Simulation summary

When C1 Cr1 N2 Ti2 (Fmm2, #42) (at 8 GPa) is calculated with BLYP, the density of states within about 0.4 eV of the Fermi level is 0.315 states/eV per atom and the largest spin moment on one atom is 2.089 μB.